Computed values

Calculations on Pb3TaTi2O9 [No. 164] with MS-B86bl yield a N(E) within ~0.4 eV of EF of 0.258 states/eV per atom. With AM05, we obtain for Sc2CrPt9 [No. 123] a N(E) within ~0.4 eV of EF of 0.846 states/eV per atom, a spin polarization around the Fermi energy of 31.70 % and a largest local spin magnetic moment μ_spin of 2.706 Bohr magnetons. Calculations on MnNi2 [No. 12] with DFT (PBEsol) yield a N(E) within ~0.4 eV of EF of 1.175 states/eV per atom and a largest local spin magnetic moment μ_spin of 2.721 Bohr magnetons. With r2SCAN+rVV10, we obtain for NbW3Se5Te3 [No. 156] (uniaxially strained by -3% along [0001]) a N(E) within ~0.4 eV of EF of 0.232 states/eV per atom, an elastic strain energy of 3.733 meV per atom and a longitudinal stress in uniaxial tension (+) or compression (−) of -1.911 GPa.